C20H12Ag2O4 (C2/c) | r2SCAN+rVV10 | E_exf 13.6 meV/Å^2 | exfoliation energy per atom 19 meV atom⁻¹ | ionization potential of the 2D sheet 5.02 eV | electron affinity of the monolayer 2.32 eV | overall nucleus-to-nucleus thickness of the 2D sheet 9.29 angstrom
monoclinic ErCl3 (C2/m) | r2SCAN+rVV10 (remark: 4f levels left out) | E_exf 9.8 meV/Å^2 | exfoliation energy per atom 48 meV atom⁻¹ | ionization potential of the 2D sheet 8.71 eV | electron affinity of the monolayer 2.99 eV | overall nucleus-to-nucleus thickness of the 2D sheet 2.94 angstrom
Ta2NiSe7 (C2/m) | r2SCAN+rVV10 | E_exf 23.3 meV/Å^2 | exfoliation energy per atom 76 meV atom⁻¹ | N(E_F) of the monolayer 0.13 per eV per atom | energy overlap between the valence and conduction bands of a single layer 0.13 eV | monolayer work function 5.17 eV
monoclinic PtGeO4 (C2/m) | r2SCAN+rVV10 | E_exf 23.0 meV/Å^2 | exfoliation energy per atom 59 meV atom⁻¹ | E_exf (lower-energy stacking) 23.7 meV/Å^2
CuI (P-3m1) | r2SCAN+rVV10 | E_exf 16.3 meV/Å^2 | exfoliation energy per atom 59 meV atom⁻¹ | ionization potential of the 2D sheet 4.92 eV | electron affinity of the monolayer 2.34 eV
monoclinic ThS2Br2 (C2/m) | r2SCAN+rVV10 | E_exf 11.4 meV/Å^2 | exfoliation energy per atom 54 meV atom⁻¹ | ionization potential of the 2D sheet 6.44 eV
triclinic IrTe2 (P-1) | r2SCAN+rVV10 | E_exf 42.9 meV/Å^2 | exfoliation energy per atom 190 meV atom⁻¹ | N(E_F) of the monolayer 0.47 per eV per atom | monolayer work function 5.08 eV | overall nucleus-to-nucleus thickness of the 2D sheet 3.23 angstrom
monoclinic CaHgI4 (P2/m) | r2SCAN+rVV10 | E_exf 11.9 meV/Å^2 | exfoliation energy per atom 65 meV atom⁻¹ | ionization potential of the 2D sheet 6.65 eV